Calculated properties

r²SCAN predicts that As substituting for O in orthorhombic hafnium oxide in Pca2₁ (substitutional site 4a, first coordination shell 3 × Hf and 1 × O, average site-to-neighbour distance 2.21 Å) has a distance between As and its nearest neighbor O in the +7 charge state of 1.81 Å and an off-center displacement of As (charge state +7) of 1.76 Å.
HSE predicts that As substituting for F in rhombohedral yttrium oxyfluoride has a distance between As and its nearest neighbor O in the +6 charge state of 1.83 Å, an off-center displacement of As (charge state +6) of 2.04 Å, an off-center displacement of As (charge state +4) of 2.19 Å and an off-center displacement of As (charge state +2) of 2.08 Å.